Calculated properties

Q: What does PBEsol give for the (100) surface of GdVO3 (Pnma) (5.6 Å film) (remark: not the ground state)?
A: The density of states within about 0.2 eV of the Fermi energy is 1.123 states/eV per atom, the spin polarization ratio near the Fermi energy is -3.69 % and the maximum local spin moment is 6.880 Bohr magnetons.

Q: What does r2SCAN give for the (100) surface of Sc5AsTe5 (C2/m) (12.0 Å film)?
A: The surface energy γ is 0.97 J m-2.

Q: What does HSE06+D3(BJ) give for a neutral Mo vacancy (next to 6 Te) in WMo<sub>3</sub>S<sub>4</sub>Se<sub>2</sub>Te<sub>2</sub> (P3m1) (periodic cell with 36 atoms)?
A: The calculated ε(lowest unoccupied) − ε(highest occupied) is 0.000 eV.

Task: estimate the HSE12s result for the (0 0 1) face of Au-Ag-In compound Au<sub>3</sub>Ag<sub>6</sub>In<sub>2</sub> (C2/m) (10.1 Å thick).
Answer: work function Φ 4.13 eV